DFT results

| crystal | system | functional | remark | result |
|---|---|---|---|---|
| SrNb$_4$O$_6$ (001) (P4/mmm) on a CaS (100) (Fm-3m) substrate | - | r2SCAN+rVV10 with HSE06 band edges | this method failed a lab check: a barrier's change between two metals on one substrate | n-type Schottky barrier 0.93 eV; p-type Schottky barrier 2.46 eV |
| Ni$_3$Ge (110) (Pm-3m) on a CdZnTe$_2$ (112) (P-4m2) [zincblende (110)] substrate | - | r2SCAN+rVV10 with HSE06 band edges | this method failed a lab check: a barrier's change between two metals on one substrate | n-type Schottky barrier 0.60 eV; p-type Schottky barrier 0.93 eV |
| Sb-for-Si substitution at the TiSi$_2$(111)/Si(001) interface, TiSi$_2$ in the C54 phase | 1.12×10¹⁴/cm² | HSE06 | an idealized interface; the same calculation in r2SCAN failed its lab check | n-type SBH 0.48 eV; barrier height for hole injection from the contact 0.67 eV |
| Cd (0001)–LaAlO$_3$ (10−10) (rhombohedral perovskite type) interface | - | r2SCAN+rVV10 with HSE06 band edges | - | n-type Schottky barrier 1.65 eV |